Crystal; Space group; Case; Functional; Calculated smallest vertical gap relative to the band gap Eg [eV]; m*_DOS,e (n side) [mₑ]
Ag₃SeTaTe₃; R3m, #160; donors: 5, acceptors: 5, bias: 0.3; HSE06 with spin-orbit coupling; 0.55; 2.93